Crystal, Functional, Remark, Result
rhombohedral Ti₅Al₂C₃ (0001) on TiO₂ (112) [I4₁/amd], r2SCAN+rVV10, this method failed a lab check: work of separation, work of separation 3.00 J m-2
"tetragonal AgAlSe₂ (101) on tetragonal CdGeAs₂ (101), coincidence cell 2", r2SCAN+rVV10, -, work of separation 0.69 J m-2; minimum distance across the interface 2.41 Å; interfacial dipole shift 0.04 eV
orthorhombic Co₂Si (001) on hexagonal V₂AlC (0001), r2SCAN+rVV10, -, work of separation 5.26 J m-2; minimum interfacial distance 2.26 Å; contact potential difference Φ(Co₂Si) − Φ(V₂AlC) -0.18 eV
hexagonal Zr₃Al₃C₅ (0001) on hexagonal Nb₅N₆ (0001), r2SCAN+rVV10, -, work of separation 2.50 J m-2; minimum interfacial distance 2.08 Å; contact potential difference Φ(Zr₃Al₃C₅) − Φ(Nb₅N₆) 1.13 eV
orthorhombic SnWO₄ (010) on cubic Rb₂O (111), r2SCAN+rVV10, -, work of separation 1.05 J m-2; minimum interfacial distance 2.00 Å
orthorhombic NiSb₂ (110) on cubic ZnAl₂O₄ (110), r2SCAN+rVV10, this method failed a lab check: work of separation, work of separation 0.96 J m-2
monoclinic Hf₂Te (001) on cubic Rh (100), r2SCAN+rVV10, -, work of separation 3.05 J m-2; minimum interfacial distance 2.42 Å; contact potential difference Φ(Hf₂Te) − Φ(Rh) -1.71 eV
"cubic GaSb (110) on tetragonal InGaSb₂ (112) [zincblende (110)], coincidence cell 2", r2SCAN+rVV10, -, work of separation 1.27 J m-2; minimum distance across the interface 2.65 Å; interfacial dipole shift 0.07 eV